First-principles data

SnGeSb4Te8 (C2/m), sheet, 1 layer by rev-vdW-DF2 → hole mass (harmonic mean over directions) 0.371 m_e
MnInI3 (C2/m, #12) by optB88-vdW (remark: not the ground state) → hole mass (harmonic mean over directions) 0.582 m_e, largest spin moment on one atom 4.366 μB
ordered InGaSe2.5Te0.5 (Cm, #8), sheet, 1-layer by rVV10 → hole mass (harmonic mean over directions) 0.392 m_e
In4AsP3S8Se8 (C2) by r²SCAN → hole mass (harmonic mean over directions) 0.775 m_e, energy of mixing from InPS2Se2 and InAsS2Se2 in the C2 structure 0.433 meV/atom
SnGeSe2 (P21/c) by rVV10 → hole mass (harmonic mean over directions) 0.376 m_e
SnPbCs2GeTe4 (Cm, #8) by GGA-PBEsol (remark: doubtful) → hole mass (harmonic mean over directions) 0.404 m_e
CuScBaTe2Se (Cmc21, #36) by r²SCAN → hole mass (harmonic mean over directions) 0.353 m_e, energy of mixing from BaScCuTe3 and BaScCuSe3 in the Cmcm structure 17.94 meV/atom
RuLiNa4O4 (C2, #5) by GGA-PBEsol → hole mass (harmonic mean over directions) 2.232 m_e, largest spin moment on one atom 2.090 μB, energy of mixing from Li5RuO4 and Na5RuO4 in the C2/m structure 32.65 meV/atom